{"formula": "cubic HfRhPdZn", "sg": "#216", "xc": "r2SCAN", "interband ε2 (3 eV)": 13, "interband ε2 (5 eV)": 12}
{"formula": "orthorhombic CaPtZn3", "sg": "#63", "xc": "r2SCAN", "interband ε2 (0.5 eV)": 93, "interband ε2 (0.75 eV)": 66, "interband ε2 (1 eV)": 53, "interband ε2 (1.25 eV)": 37, "interband ε2 (1.5 eV)": 26, "interband ε2 (2 eV)": 15}
{"formula": "cubic La6Mg4Pd13", "sg": "#229", "xc": "r2SCAN", "interband ε2 (3 eV)": 12, "interband ε2 (5 eV)": 7.1}
{"formula": "orthorhombic La2Ir5Cu5", "sg": "#47", "xc": "r2SCAN", "interband ε2 (0.5 eV)": 85, "interband ε2 (0.75 eV)": 55, "interband ε2 (1 eV)": 40, "interband ε2 (1.25 eV)": 43, "interband ε2 (1.5 eV)": 39, "interband ε2 (2 eV)": 23}
{"formula": "rhombohedral BaRh12Si6", "sg": "#166", "xc": "r2SCAN", "interband ε2 (0.5 eV)": 76, "interband ε2 (0.75 eV)": 48, "interband ε2 (1 eV)": 30, "interband ε2 (1.25 eV)": 25, "interband ε2 (1.5 eV)": 19, "interband ε2 (2 eV)": 18}
{"formula": "monoclinic Ta4Pd3Te16", "sg": "#12", "xc": "r2SCAN+rVV10", "interband ε2 (0.5 eV)": 35, "interband ε2 (0.75 eV)": 35, "interband ε2 (1 eV)": 29, "interband ε2 (1.25 eV)": 19, "interband ε2 (1.5 eV)": 20, "interband ε2 (2 eV)": 14}
{"formula": "orthorhombic Mo3Cr", "sg": "#65", "xc": "r2SCAN", "interband ε2 (0.5 eV)": 66, "interband ε2 (0.75 eV)": 56, "interband ε2 (1 eV)": 68, "interband ε2 (1.25 eV)": 59, "interband ε2 (1.5 eV)": 43, "interband ε2 (2 eV)": 30}
{"formula": "monoclinic La3PtNTe", "sg": "#11", "xc": "r2SCAN+rVV10", "interband ε2 (0.5 eV)": 33, "interband ε2 (0.75 eV)": 27, "interband ε2 (1 eV)": 16, "interband ε2 (1.25 eV)": 8.7, "interband ε2 (1.5 eV)": 5.5, "interband ε2 (2 eV)": 3.5}